{"formula": "Be12Ti", "sg": "I4/mmm", "case": "neutral Be vacancy (14-fold site), 52-atom cell, Be-rich", "xc": "LAK", "remark": "doubtful: it includes the strain energy of another functional's geometry", "formation energy [eV]": 1.69}
{"formula": "La3Al3N2O6", "sg": "No. 8", "case": "neutral Al vacancy (4-fold site), 28-site supercell, all Δμ = 0 relative to the elemental phases", "xc": "MACE-MPA-0 (machine-learned potential)", "formation energy [eV]": 6.54}
{"formula": "Be12Ta", "sg": "No. 12", "case": "neutral Ta antisite on the Be site (14-fold site), supercell size: 26 atoms, chemical potential limit: Be-rich", "xc": "PET-OMat-S (machine-learned potential)", "formation energy [eV]": 3.82}
{"formula": "ZrTi3Mo4Si8", "sg": "No. 5", "case": "neutral Zr antisite on the Ti site (site 1 of 2), 32-site supercell, all Δμ = 0 relative to the elemental phases", "xc": "PBEsol", "formation energy [eV]": 0.16}
{"formula": "TaWS4", "sg": "No. 187", "case": "neutral S vacancy (next to 3 Ta), 24-site supercell, all Δμ = 0 relative to the elemental phases", "xc": "PET-OMat-S (machine-learned potential)", "remark": "doubtful: it includes the strain energy of another functional's geometry", "formation energy [eV]": 2.65}
{"formula": "AlBN2", "sg": "No. 160", "case": "neutral Al vacancy, 28-site supercell, all Δμ = 0 relative to the elemental phases", "xc": "LDA", "remark": "doubtful: it includes the strain energy of another functional's geometry", "formation energy [eV]": 8.20}
{"formula": "InGa2AlSb4", "sg": "No. 160", "case": "neutral In interstitial, 32-site supercell, all Δμ = 0 relative to the elemental phases", "xc": "PET-OMat-S (machine-learned potential)", "formation energy [eV]": 1.26}
{"formula": "LaY", "sg": "R3m", "case": "neutral C interstitial, 24-atom cell, Y-rich", "xc": "r2SCAN", "formation energy [eV]": -0.75}
{"formula": "NbVGa6", "sg": "C2/m", "case": "neutral Ga vacancy (next to 8 Ga, 2 Nb and 2 V), 24-atom cell, from the pure elements", "xc": "PBEsol", "formation energy [eV]": 1.32}
{"formula": "PbSi5C6", "sg": "No. 156", "case": "neutral Cu interstitial, 36-site supercell, all Δμ = 0 relative to the elemental phases", "xc": "revPBE", "remark": "doubtful: it includes the strain energy of another functional's geometry", "formation energy [eV]": 5.25}
{"formula": "Ru", "sg": "Fm-3m", "case": "neutral Ru interstitial, 36-atom cell, from the pure elements", "xc": "PBEsol", "formation energy [eV]": 6.35}
{"formula": "chalcopyrite-type ZnGeP2", "case": "neutral P antisite on the Ge site, 32-site supercell, all Δμ = 0 relative to the elemental phases", "xc": "LDA", "remark": "doubtful: it includes the strain energy of another functional's geometry", "formation energy [eV]": 1.28}
{"formula": "Ga2NAs", "sg": "No. 160", "case": "neutral Cu interstitial, 28-site supercell, all Δμ = 0 relative to the elemental phases", "xc": "PBE", "formation energy [eV]": 1.18}
{"formula": "HfNbCN", "sg": "No. 123", "case": "neutral Hf vacancy, (001) biaxial strain ε = +1.5% (indexed on the ordered crystal's axes), 32 atoms per cell, elemental reference states", "xc": "PBEsol", "formation energy [eV]": 4.30}
{"formula": "InGaPAs", "sg": "Pmm2", "case": "neutral As-on-P antisite, 32-atom cell, from the pure elements", "xc": "r2SCAN", "formation energy [eV]": 0.03}
{"formula": "Mo2Se3Te", "sg": "No. 31", "case": "neutral Te antisite on the Se site (site 2 of 3), 24-site supercell, all Δμ = 0 relative to the elemental phases", "xc": "MACE-MPA-0+D3(BJ) (machine-learned potential)", "formation energy [eV]": 0.68}
{"formula": "SnGe", "sg": "No. 156", "case": "neutral Sn vacancy (next to 4 Sn), supercell size: 32 atoms, chemical potential limit: Sn-rich", "xc": "PBE", "formation energy [eV]": 1.07}
{"formula": "Sc6GaTe2", "sg": "No. 189", "case": "neutral Te antisite on the Sc site (12-fold site), 27-site supercell, all Δμ = 0 relative to the elemental phases", "xc": "r2SCAN", "remark": "doubtful: it includes the strain energy of another functional's geometry", "formation energy [eV]": 0.44}
{"formula": "Nb2CN", "sg": "No. 74", "case": "neutral N antisite on the C site (site 2 of 2), 32-site supercell, all Δμ = 0 relative to the elemental phases", "xc": "r2SCAN", "formation energy [eV]": -1.08}
{"formula": "Mn3Ir", "sg": "No. 194", "case": "neutral Mn antisite on the Ir site, supercell size: 24 atoms, chemical potential limit: Ir-rich", "xc": "LDA", "remark": "doubtful: the run may have ended in a false, metastable or unconverged electronic or spin state", "formation energy [eV]": 1.28}
{"formula": "rocksalt InN", "case": "neutral In vacancy, supercell size: 32 atoms, chemical potential limit: N-rich", "xc": "PET-OMat-S (machine-learned potential)", "formation energy [eV]": 3.70}
{"formula": "Pb2SnTiO6", "sg": "No. 160", "case": "neutral Pb vacancy (site 2 of 2), 30-site supercell, all Δμ = 0 relative to the elemental phases", "xc": "revPBE", "formation energy [eV]": 4.54}
{"formula": "HfTiSi4", "sg": "No. 22", "case": "neutral Si antisite on the Ti site, 36-site supercell, all Δμ = 0 relative to the elemental phases", "xc": "PET-OMAD-S (machine-learned potential)", "formation energy [eV]": 3.62}
{"formula": "spinel Ni2GeO4", "case": "neutral H interstitial, 28-site supercell, all Δμ = 0 relative to the elemental phases", "xc": "r2SCAN+rVV10", "remark": "doubtful: it includes the strain energy of another functional's geometry", "formation energy [eV]": 2.14}
{"formula": "PtNiS2", "sg": "R3m", "case": "neutral Ni-on-S antisite (next to 3 Ni), 28-atom cell, from the pure elements", "xc": "rev-vdW-DF2", "formation energy [eV]": 2.17}
{"formula": "In2GaSb3", "sg": "No. 156", "case": "neutral In vacancy (site 2 of 2), 24-site supercell, all Δμ = 0 relative to the elemental phases", "xc": "PBE", "remark": "doubtful: it includes the strain energy of another functional's geometry", "formation energy [eV]": 1.76}
{"formula": "La5Sn3", "sg": "No. 193", "case": "neutral La vacancy (15-fold site), supercell size: 32 atoms, chemical potential limit: La-rich", "xc": "LDA", "remark": "doubtful: it includes the strain energy of another functional's geometry", "formation energy [eV]": 2.52}
{"formula": "CuAu-ordered InGaSb2", "sg": "P-4m2", "case": "neutral Sb vacancy, 32-atom cell, from the pure elements", "xc": "PBE", "formation energy [eV]": 2.17}
{"formula": "HfSnSSe3", "sg": "No. 156", "case": "neutral Se vacancy (site 3 of 3), 24-site supercell, all Δμ = 0 relative to the elemental phases", "xc": "r2SCAN+D3(BJ)", "formation energy [eV]": 4.15}
{"formula": "Hf3ZrO8", "sg": "No. 121", "case": "neutral Zr antisite on the Hf site (site 1 of 2), 24-site supercell, all Δμ = 0 relative to the elemental phases", "xc": "PBE", "remark": "doubtful", "formation energy [eV]": 0.29}
{"formula": "AuSn2Sb2", "sg": "No. 2", "case": "neutral Au interstitial, 30-site supercell, all Δμ = 0 relative to the elemental phases", "xc": "PET-OMAD-S (machine-learned potential)", "formation energy [eV]": 0.54}
{"formula": "FeNiB2", "sg": "P21/m", "case": "neutral B vacancy (site 2 of 2), 32-atom cell, from the pure elements", "xc": "PBEsol", "formation energy [eV]": 1.47}